Calculated properties

DFT-r2SCAN run on Ca2AlF7 (Pnma) finished: elastic constant C44 = 32.9 GPa, elastic constant C55 = 2.0 GPa, elastic constant C66 = 15.3 GPa
DFT-r2SCAN run on GaLaRh2 (Pmmn, No. 59) finished: Drude plasma frequency = 3.97 eV, RMS Fermi velocity = 5.73 ×10⁵ m/s, figure of merit ρ0λ = 18.7 ×10⁻¹⁶ Ω m², minimum plasma frequency = 2.75 eV, highest plasma frequency ωp in any direction = 4.54 eV, best-axis ρλ = 14.5 ×10⁻¹⁶ Ω m²